First-principles data

Crystal	Symmetry	Method	Result
KGa3Al2SnP6	P63mc	Boltzmann equation in the hybrid HSE06	share of the lattice thermal conductivity that is tunnelling between modes at 300 K by the Boltzmann equation in HSE06 0.81 %; mean width of the phonons, as a share of their frequency, in HSE06 at 300 K 0.6 %; mean lattice thermal conductivity at 300 K by the Boltzmann equation in HSE06 11.98 W/(m K)
MoO(SO4)	P-1	Boltzmann equation in the hybrid HSE06	share of the lattice thermal conductivity that is tunnelling between modes at 300 K by the Boltzmann equation in HSE06 8.98 %; mean width of the phonons, as a share of their frequency, in HSE06 at 300 K 3.9 %
ordered In0.2Al0.8N	Cc	Boltzmann equation in the hybrid HSE06	share of the lattice thermal conductivity that is tunnelling between modes at 300 K by the Boltzmann equation in HSE06 0.00 %; ratio of the best direction's lattice thermal conductivity to the worst's at 300 K by the Boltzmann equation in HSE06 1.11; lattice thermal conductivity in its worst direction at 300 K by the Boltzmann equation in HSE06 66.90 W/(m K); mean width of the phonons, as a share of their frequency, at 300 K by the Boltzmann equation in HSE06 0.30 %; mean lattice thermal conductivity at 300 K by the Boltzmann equation in HSE06 69.99 W/(m K); mean lattice thermal conductivity in HSE06 at 300 K in grains of 20 nm 8.4 W/(m K)
CaHf6TiCo6PtSb7As	R3m	Boltzmann equation in the hybrid HSE06	share of the lattice thermal conductivity that is tunnelling between modes at 300 K by the Boltzmann equation in HSE06 3.35 %; ratio of the lattice thermal conductivity in HSE06 at 300 K in the best direction to that in the worst 4; lattice thermal conductivity in HSE06 at 300 K in the worst direction 2.19 W/(m K); mean width of the phonons, as a share of their frequency, in HSE06 at 300 K 0.5 %; mean lattice thermal conductivity at 300 K by the Boltzmann equation in HSE06 6.56 W/(m K)